compound & system & theory & remark & total energy of the corresponding bulk phase relative to the bulk m-phase (P21/c) [meV per cation] \\
\hline
isolated slab with 5 metal-atom layers built from bulk Fm-3m HfO2 in the (100) orientation & both faces clean, not allowed to lower its symmetry & r2SCAN+rVV10 & not checked against measurements & 203.1 \\